Be₂Cd₂STe₃ [Pmm2] was studied in DFT (PBEsol), where its hole eff. mass (directional harmonic avg.) equals 0.263 mₑ, its isotropic shear modulus μ (Hill approximation) equals 22.17 GPa, its VRH Young's modulus equals 58.60 GPa, its ν_H equals 0.322 and its longitudinal wave speed c_L in a polycrystal equals 3.958 km/s.

Within DFT (PBEsol), CsNaMg₂P₂ [P4mm] is found to have a lowest optical-branch frequency at the BZ center (negative for an imaginary mode) of 69.31 cm-1.

Within DFT (PBEsol), BaSrCaFeO₅ [Imm2] (under 2 GPa pressure) is found to have a mean atomic volume of 13.3 Å³/atom.

Within DFT (PBEsol), TaNbMn [Imma] is found to have a lowest optical-branch frequency at the BZ center (negative for an imaginary mode) of 75.88 cm-1.

Within B3PW91, calcium disulfide [Immm] is found to have a calculated E_g (direct) of 3.232 eV.

Within PET-OMat-S (machine-learned potential), MgHg₂SSe₂ [P3m1] is found to have a lowest optical-branch frequency at the BZ center (negative for an imaginary mode) of -71.65 cm-1.

AuSn [P2/m] was studied in DFT (PBEsol), where its E_form equals -0.06 eV per atom. Experimentally, AuSn (hexagonal, P63/mmc) has a formation enthalpy of -30.5 kJ/mol, or -0.158 eV/atom (298 K).

Sc₅InN₆ [Pmmm] was studied in hybrid DFT (HSE06), where its E_form equals -1.68 eV per atom.

Within DFT (PBEsol), AgCuAl2Se4 [I-42m] is found to have an E_form of -0.56 eV per atom.

Within PET-OMat-S+D3(BJ) (machine-learned potential), Sc2GaAlN4 [P4/mmm] (-1.2% biaxial strain in the (001) plane) is found to have a mean atomic volume of 10.1 Å³/atom.

RhPtSi [F4̄3m] was studied in DFT (r2SCAN), where its c44 equals 55.66 GPa, its ν_H equals 0.338, its longitudinal wave speed c_L in a polycrystal equals 5.332 km/s, its speed of sound (shear waves, polycrystal) equals 2.640 km/s and its Debye temperature derived from elastic moduli equals 359.2 K.

Na₂YAgIBr₅ [P1] was studied in MACE-MPA-0 (machine-learned potential), where its E_form equals -1.56 eV per atom.

Within PET-OMat-S (machine-learned potential), Cu₃In₂GaO₆ [C2/m] is found to have a bulk modulus B_0 of 127 GPa.

CrB-type niobium monoboride (biaxially strained by +1.5% in the (010) plane) was studied in hybrid DFT (HSE06), where its lowest optical-branch frequency at the BZ center (negative for an imaginary mode) equals 205.2 cm-1.

ZnH₂CdO₂Cl₂ [P3m1] was studied in r²SCAN+D4, where its mean atomic volume equals 13.7 Å³/atom.

Ba4PBiO [I4mm] was studied in hybrid DFT (HSE06), where its mean atomic volume equals 35.0 Å³/atom.